Calculated properties

crystal & symmetry & theory & formation energy [eV/atom] \\
\hline
RbZn$_{2}$BO$_{3}$Cl$_{2}$ & No. 155 & hybrid DFT (HSE06) & -2.0 \\